Task: estimate the PBEsol on HSE06 geometries result for Ga-site Mo (Mo_Ga) in beta-Ga2O3 [C2/m] (charge +2, spin 1/2, on the Ga site with 6 O at a mean 2.00 Å, about Cs symmetry, nucleus: Ga with 4 O at 1.81 to 1.89 Å, 3.37 Å from the atom with the most spin, mean of 2 alike) (remark: the isotropic part lacks core polarization).
Answer: ⁶⁹Ga isotropic hyperfine coupling 96.3 MHz and b(⁶⁹Ga) (axial hf term, A∥ = a + 2b) 4.31 MHz

Q: What does HSE06 give for Ga-site Ir (Ir_Ga) in wurtzite GaN (charge +1, spin 1/2, about Cs symmetry, nucleus: Ga with 4 N at 1.93 to 1.94 Å, 3.26 Å from the atom with the most spin, mean of 2 alike) (remark: the isotropic part lacks core polarization)?
A: The ⁶⁹Ga isotropic hyperfine coupling is 21.5 MHz and the b(⁶⁹Ga) (axial hf term, A∥ = a + 2b) is 3.68 MHz.

Task: estimate the PBEsol on HSE06 geometries result for Ta on Ga's site in zinc-blende GaAs [F-43m] (charge +1, spin 1/2, about D2d symmetry, nucleus: Ga with 4 As at 2.45 to 2.50 Å, 4.04 Å from the atom with the most spin, mean of 4 alike) (remark: the isotropic part lacks core polarization).
Answer: ⁶⁹Ga isotropic hyperfine coupling 3.17 MHz and b(⁶⁹Ga) (axial hf term, A∥ = a + 2b) -0.71 MHz